DFT results

LaSnO2Br (I4mm) was studied in DFT (r2SCAN), where its calculated band gap Eg equals 2.85 eV. Within DFT-PBEsol, SnCl2F (I4/mmm) (at 6 GPa) is found to have a calculated band gap Eg of 0.22 eV. Pb3Au2Zn2P4 (P-3m1) was studied in HSE12s, where its calculated band gap Eg equals 0.00 eV. MgSnBr6 (R-3) was studied in hybrid DFT (HSE06), where its calculated band gap Eg equals 2.30 eV. Within hybrid DFT (HSE06), TaZnCd2In3 (C2/m) (on the lattice of VZnCd2In3) is found to have a calculated band gap Eg of 0.00 eV. AgCuCdSiTe4 (I-4) was studied in DFT (LDA), where its calculated band gap Eg equals 0.27 eV. Within DD-RSH-CAM, InVO4 (Cmcm) is found to have a calculated band gap Eg of 6.47 eV. Mg2GaAl3O8 (R3m) (-1.2% biaxial strain in the (10-10) plane) was studied in GW (G0W0@r²SCAN), where its calculated band gap Eg equals 6.80 eV.